DFT results

Calculations on rhombohedral Cd2BiSbO6 in R-3 with B3PW91 yield a theoretical smallest direct gap of 4.201 eV and a median energy of the optical transitions of 8.217 eV.

Calculations on tetragonal BaSr3Zr4O12 in P-42m ((001) biaxial strain, ε = +1%) with DFT (r2SCAN) yield a mean electron mass of 0.65 m_e.

Calculations on tetragonal Ca5Bi2O2 in P4/mmm with MS2 yield a volume of 24.0 Å³/atom.

Calculations on rhombohedral Zn3Al2S5Se in R3 ((0001) biaxial strain, ε = +1%) with hybrid DFT (HSE06) yield an onset of strong absorption (10 per μm) of 4.628 eV, a reflectance at 589 nm of 15.10 %, a refractive index at 589 nm of 2.271, an extinction coefficient at 589 nm of 0.000, a refractive index at 193 nm of 2.990 and an extinction coefficient at 193 nm of 1.446.